Calculated properties

Calculations on Ge₄HfZr₃ (space group Cm, No. 8) with LAK (remark: doubtful: it includes the strain energy of another functional's geometry) yield an energy relative to the composition-weighted average of ZrGe and HfGe in their Cmcm forms of 1.049 meV/atom.